Computed values

Crystal & Symmetry & System & Functional & CBM depth below vacuum [eV] \\
\hline
BaN3Cl & P21/m, no. 11 & (010) slab, 6.7 Å film & PBEsol+D3 & 1.33 \\